HSE06 on r2SCAN geometries gives an O atom (bonded to 2 Ga and 2 Zn at 1.87 to 2.12 Å) in amorphous Ga-Zn-O with Ga:Zn = 1:1 (undefected host, quenched structure no. 1) (remark: such values missed their lab check; a learned potential made the glass) a ¹⁷O quadrupolar coupling constant C_Q of -3.59 MHz.
DFT (r2SCAN) gives an O atom (bonded to 2 In and 2 Zn; 2.57 Å from the defect) at interstitial H (charge -1; as a hydroxyl; nearest metals Ga at 2.4 Å, Zn at 2.5 Å, Ga at 2.6 Å, Zn at 2.6 Å and Zn at 3.0 Å) in amorphous InGaZnO4 of low density (5.24 g/cm³) (remark: such values missed their lab check; a learned potential made the glass; metals trap two of the electrons, and in HSE06 such forms are almost never as stable as charge +1; includes a lasting rearrangement of the glass) a ¹⁷O quadrupolar coupling constant C_Q of -2.86 MHz and a η (EFG) of 0.87.
HSE06 on r2SCAN geometries gives an O atom (bonded to 1 Ga and 2 Zn; 2.62 Å from the defect) at an O vacancy holding one H (charge -1; as H on metal; the missing O was bonded to 1 Ga and 3 Zn; nearest metals Zn at 1.4 Å, Zn at 1.4 Å, Zn at 1.6 Å, Zn at 3.4 Å and Zn at 3.4 Å) in In-Ga-Zn oxide (amorphous, 1:3:6 metal atomic ratio) (remark: such values missed their lab check; a learned potential made the glass; metals trap two of the electrons, and in HSE06 such forms are almost never as stable as charge +1) a ¹⁷O quadrupolar coupling constant C_Q of 5.00 MHz.
DFT (r2SCAN) gives an O atom (bonded to 1 In and 2 Zn; 3.81 Å from the defect) at an O vacancy holding one H (charge +1; as H on metal; the missing O was bonded to 2 Ga and 1 Zn; nearest metals Ga at 1.9 Å, Zn at 1.9 Å, Ga at 2.4 Å, Ga at 3.7 Å and Zn at 3.9 Å) in In-Ga-Zn oxide (amorphous, 1:3:2 metal atomic ratio) (remark: such values missed their lab check; a learned potential made the glass) a ¹⁷O quadrupolar coupling constant C_Q of 4.28 MHz and a η (EFG) of 0.34.
HSE06 on r2SCAN geometries predicts that an O atom (bonded to 3 In and 1 Zn; 3.23 Å from the defect) at interstitial H (charge -1; as H on metal; nearest metals In at 1.8 Å, Zn at 1.8 Å, Ga at 2.8 Å, In at 2.9 Å and Zn at 3.0 Å) in In-Ga-Zn oxide (amorphous, 4:2:3 metal atomic ratio) (remark: such values missed their lab check; a learned potential made the glass; usually not the lowest form at this charge) has a ¹⁷O quadrupolar coupling constant C_Q of 1.79 MHz.
LAK on r2SCAN geometries gives an O atom (bonded to 2 In and 1 Ga; 1.72 Å from the defect) at interstitial H (charge +1; as a hydroxyl; nearest metals Zn at 2.3 Å, Ga at 2.4 Å, Zn at 2.7 Å, In at 2.8 Å and Ga at 2.9 Å) in In-Ga-Zn oxide (amorphous, 3:1:2 metal atomic ratio) (remark: such values missed their lab check; a learned potential made the glass) a ¹⁷O quadrupolar coupling constant C_Q of 3.85 MHz.
HSE06 on r2SCAN geometries gives an O atom (bonded to 2 In and 2 Ga; 3.15 Å from the defect) at an O vacancy holding one H (charge +1; as H on metal; the missing O was bonded to 3 Ga; nearest metals Ga at 1.8 Å, Ga at 2.2 Å, Ga at 2.3 Å, Ga at 2.8 Å and Ga at 3.4 Å) in amorphous In-Ga oxide (In:Ga = 1:5) (remark: such values missed their lab check; a learned potential made the glass) a ¹⁷O quadrupolar coupling constant C_Q of -2.19 MHz.
LAK on r2SCAN geometries gives an O atom (bonded to 3 In and 1 Zn; 2.98 Å from the defect) at interstitial H (charge +1; as a hydroxyl; nearest metals Zn at 2.4 Å, Zn at 2.5 Å, In at 2.8 Å, Ga at 3.0 Å and In at 3.1 Å) in In-Ga-Zn oxide (amorphous, 2:1:2 metal atomic ratio) (remark: such values missed their lab check; a learned potential made the glass) a ¹⁷O quadrupolar coupling constant C_Q of -3.04 MHz.
DFT (r2SCAN) predicts that an O atom (bonded to 2 In, 1 Ga and 1 Zn; 2.95 Å from the defect) at an O vacancy (charge 0; the missing O was bonded to 1 In and 3 Zn; nearest metals Zn at 1.5 Å, Zn at 1.7 Å, Zn at 1.8 Å, In at 2.3 Å and Zn at 3.3 Å) in In-Ga-Zn oxide (amorphous, 1:1:4 metal atomic ratio) (remark: such values missed their lab check; a learned potential made the glass) has a ¹⁷O quadrupolar coupling constant C_Q of 2.06 MHz and a η (EFG) of 0.73.
LAK on r2SCAN geometries gives an O atom (bonded to 2 In and 2 Zn; 3.37 Å from the defect) at an O vacancy (charge 0; the missing O was bonded to 4 Zn; nearest metals Zn at 1.5 Å, Zn at 1.9 Å, Zn at 2.2 Å, Zn at 2.3 Å and Zn at 3.3 Å) in amorphous In-Zn-O with In:Zn = 1:3 (remark: such values missed their lab check; a learned potential made the glass; includes a lasting rearrangement of the glass) a ¹⁷O quadrupolar coupling constant C_Q of -0.78 MHz.
LAK on r2SCAN geometries predicts that an O atom (bonded to 1 In and 2 Ga; 2.88 Å from the defect) at an O vacancy (charge +2; the missing O was bonded to 2 Ga and 1 Zn; nearest metals Zn at 1.9 Å, Ga at 2.2 Å, Zn at 2.5 Å, Zn at 2.6 Å and Ga at 2.9 Å) in amorphous In-Ga-Zn oxide (In:Ga:Zn = 1:1:2) (remark: such values missed their lab check; a learned potential made the glass; includes a lasting rearrangement of the glass) has a ¹⁷O quadrupolar coupling constant C_Q of 4.57 MHz.
DFT (r2SCAN) predicts that an O atom (bonded to 2 In and 1 Zn at 1.86 to 2.07 Å) in amorphous In-Ga-Zn oxide (In:Ga:Zn = 5:1:3) (defect-free, quenched sample 4) (remark: such values missed their lab check; a learned potential made the glass) has a ¹⁷O quadrupolar coupling constant C_Q of 4.01 MHz and a η (EFG) of 0.44.
DFT (r2SCAN) predicts that an O atom (bonded to 2 Ga and 1 Zn; 3.90 Å from the defect) at an O vacancy holding one H (charge +1; as H on metal; the missing O was bonded to 3 Ga; nearest metals Ga at 1.8 Å, Ga at 2.0 Å, Ga at 2.3 Å, Ga at 3.3 Å and Zn at 3.4 Å) in amorphous Ga-Zn-O with Ga:Zn = 2:1 (remark: such values missed their lab check; a learned potential made the glass) has a ¹⁷O quadrupolar coupling constant C_Q of 6.06 MHz and a η (EFG) of 0.23.
LAK on r2SCAN geometries predicts that an O atom (bonded to 1 In and 3 Ga at 1.86 to 2.29 Å) in In-Ga-Zn oxide (amorphous, 2:2:1 metal atomic ratio) (undefected host, quenched structure no. 1) (remark: such values missed their lab check; a learned potential made the glass) has a ¹⁷O quadrupolar coupling constant C_Q of -1.66 MHz.
DFT (r2SCAN) predicts that an O atom (bonded to 1 In and 3 Zn; 3.25 Å from the defect) at an O vacancy (charge +2; the missing O was bonded to 2 In and 2 Zn; nearest metals In at 2.5 Å, Zn at 2.6 Å, Zn at 2.6 Å, Zn at 2.6 Å and In at 2.7 Å) in In-Ga-Zn oxide (amorphous, 5:1:6 metal atomic ratio) (remark: such values missed their lab check; a learned potential made the glass) has a ¹⁷O quadrupolar coupling constant C_Q of 3.39 MHz and a η (EFG) of 0.61.
LAK on r2SCAN geometries predicts that an O atom (bonded to 4 In; 3.23 Å from the defect) at an O vacancy holding one H (charge -1; as H on metal; the missing O was bonded to 2 In and 1 Ga; nearest metals In at 1.8 Å, In at 2.2 Å, Ga at 2.9 Å, Ga at 3.2 Å and Ga at 3.2 Å) in amorphous In-Ga-O with In:Ga = 2:1 (remark: such values missed their lab check; a learned potential made the glass; it may ionize in a larger cell; metals trap two of the electrons, and in HSE06 such forms are almost never as stable as charge +1) has a ¹⁷O quadrupolar coupling constant C_Q of 1.83 MHz.